DFT results

Task: estimate the G0W0 from PBEsol result for NaMnTe2 (P-3m1).
Answer: inelastic mean free path of electrons at 5 eV by G0W0 from PBEsol 1.1 nm, lifetime of holes at 2 eV by G0W0 from PBEsol 2.7 fs and inelastic mean free path of holes at 2 eV by G0W0 from PBEsol 0.9 nm